When Y2Re3Ru (space group Cmcm) is calculated with r²SCAN, the density is 12.63 g/cm³, the cohesive energy is 6.43 eV/atom and the states at Fermi level is 0.826 per eV per atom.

We ran r2SCAN+rVV10 on Au1 Cl1 Te1 (space group P2_1/c) and found that its density is 7.42 g/cm³, its energy above competing phases is -2 meV/atom and its cohesive energy is 2.94 eV/atom.

When Fe1 Ni1 Si2 (space group P2_1) is calculated with GGA-PBE, the density is 6.38 g/cm³, the energy above competing phases is -24 meV/atom, the cohesive energy is 5.23 eV/atom and the states at Fermi level is 0.10 per eV per atom.

We ran GGA-PBE on Cr1 P1 S3 (space group P6_3) and found that its density is 3.04 g/cm³, its energy above competing phases is 124 meV/atom and its cohesive energy is 3.71 eV/atom.

When CdFeCl4 (space group P-42c) is calculated with r2SCAN+U, the density is 2.97 g/cm³ and the energy above competing phases is 86 meV/atom.

When Co3 Ni2 Y1 (space group P6/mmm) is calculated with r²SCAN, the density is 7.78 g/cm³, the energy above competing phases is 47 meV/atom, the cohesive energy is 4.75 eV/atom and the states at Fermi level is 0.91 per eV per atom.

When Au1 La1 O2 (space group Pmmn) is calculated with r2SCAN+rVV10, the density is 8.91 g/cm³, the energy above competing phases is 226 meV/atom and the cohesive energy is 5.68 eV/atom.

We ran GGA-PBE on Si1 Sm1 Ti1 (space group P4/nmm) and found that its density is 5.84 g/cm³ and its energy above competing phases is 19 meV/atom.